DFT results

Crystal & Space group & Theory & Average volume per atom [Å3/atom] \\
\hline
TiTaC2 & R-3m & r2SCAN & 11 \\